Simulation summary

Task: estimate the PET-OMat-S (machine-learned potential) result for InAgTi₄N₂ (P6̄m2, #187).
Answer: volume 14.2 Å³/atom

Task: estimate the PET-OMat-S (machine-learned potential) result for HgAgCuGeS₄ (I4̄, #82).
Answer: shear modulus (Hill average) 21.57 GPa, Young's modulus (Hill average) 57.84 GPa, highest zone-centre vibration of the computed cell 342.0 cm⁻¹, energy of mixing from Cu2HgGeS4 and Ag2HgGeS4 in the I-42m structure 1.217 meV/atom, Poisson's ratio (Hill average) 0.341 and longitudinal speed of sound in a polycrystal 4.064 km/s

Task: estimate the HSE result for MoWO₆ (R3m, #160) (at 4 GPa).
Answer: calculated band gap 3.34 eV

Q: What does PBEsol on HSE06 bands+SOC give for GaScN₂ (R3̄m, #166) (at 2.5 GPa)?
A: The electron mobility at 300 K (mean over directions) is 275.3 cm²/(V s), the electron mobility at 300 K (in the basal plane) is 267.8 cm²/(V s), the electron mobility at 300 K (along c) is 290.3 cm²/(V s), the hole mobility at 300 K (mean over directions) is 114.2 cm²/(V s), the hole mobility at 300 K (in the basal plane) is 48.84 cm²/(V s) and the hole mobility at 300 K (along c) is 244.9 cm²/(V s).

Task: estimate the HSE06+BSE result for ZnMg₃O₄ (Pm3̄m, #221).
Answer: refractive index at 589 nm with excitons 1.869

Task: estimate the MACE-MPA-0 (machine-learned potential) result for BiCu₂LaO₂Se₂ (P4mm, #99) (+1% biaxial strain in the (100) plane) (remark: without LO-TO splitting).
Answer: highest zone-center phonon frequency 374 cm-1

Q: What does HSE give for PbTl₂Cl₆ (P3̄m1, #164)?
A: The density is 4.650 g/cm³, the mean distance to the nearest neighbour is 2.694 Å, the lattice constant a is 7.279 Å, the lattice constant c is 6.450 Å and the mean distance from the Tl site to its 12 nearest neighbours is 3.731 Å.

Q: What does evGW0@PBEsol give for InAl3O6 (Cm)?
A: The calculated band gap is 5.82 eV.

Task: estimate the r²SCAN result for SnRh₃ (I4/mmm, #139).
Answer: density of states within about 0.2 eV of the Fermi level 1.279 states/eV per atom and mean Fermi velocity 2.136 10⁵ m/s

Q: What does r²SCAN give for δ-TaNO (remark: doubtful: two programs disagree under PBEsol)?
A: The lattice thermal conductivity along the c axis at 300 K is 6.919 W/(m K).

Q: What does HSE give for Cd₃MgTe₄ (P4̄3m, #215)?
A: The formation energy is -0.71 eV/atom.

Q: What does vdW-DF3-opt1 give for Zr₂SeS (Imma, #74)?
A: The formation energy is -1.49 eV/atom.